Calculated properties

* CaF2 (Fm-3m), As on F's site: r2SCAN nearest-neighbor As-F distance (charge state +1) 2.10 Å, displacement of As from the lattice site in charge state +1 1.57 Å, nearest-neighbor As-F distance (charge state 0) 2.18 Å, displacement of As from the lattice site in charge state 0 1.34 Å, nearest-neighbor As-Ca distance (charge state -1) 2.56 Å, displacement of As from the lattice site in charge state -1 0.48 Å
* anatase TiO2 with 1 Sc for Ti and 1 interstitial H in 16 formula units, lowest arrangement found, stress-free, space group Pm: r2SCAN+rVV10 (remark: not checked against measurements) min. lattice const. 3.785 Å, second-largest lattice parameter 3.794 Å, length of the longest cell axis 9.590 Å, volume per f.u. 34.43 Å³, largest deviation of an atom from its ideal position 0.47 Å
* gaseous BCl2(NMe2), name: dichloro(dimethylamino)borane: ωB97M-V without VV10//ωB97X-D3(BJ) dipole moment 3.11 D
* low-density a-InGaZnO4 (ρ = 4.75 g/cm³), Ga atom (bonded to 4 O at 1.82 to 1.88 Å) (the 2nd highest in coupling of 3 such), defect-free, quenched sample 2: r2SCAN (remark: such values missed their lab check; a learned potential made the glass) ⁷¹Ga quadrupole coupling C_Q (eQV_zz/h) 12.5 MHz, EFG asymmetry parameter η 0.45